First-principles data

amorphous oxide of Ga and Zn in the atomic ratio 1:2, Zn atom (neighbours O at 1.93, 1.96, 2.03 and 2.17 Å; nearest metal Zn at 3.02 Å; 4.6 Å from the defect) at an O vacancy (charge +1; the missing O was bonded to 4 Zn; nearest metals Zn at 1.8 Å, Zn at 2.0 Å, Zn at 2.1 Å, Ga at 2.9 Å and Zn at 3.0 Å) by r2SCAN meta-GGA (remark: a learned potential made the glass; this form is never the stable one in HSE06) → N_s↑ − N_s↓ in the atom's PAW sphere 0.003 electrons, p-orbital spin population in the atom's PAW sphere 0.002 electrons, l = 2 spin population in the atom's PAW augmentation sphere 0.002 electrons